{"formula": "a 6-atom Sn cluster on Si(100)-(2×1), with one H on each dimer atom", "case": "lowest form found, unreacted with the surface", "xc": "rev-vdW-DF2", "remark": "the same calculation in r2SCAN+rVV10 missed its lab check; rests on an intact structure that is metastable against reacting with the surface", "energy to split into adsorbed clusters of 3 and 3 atoms [eV]": 3.43}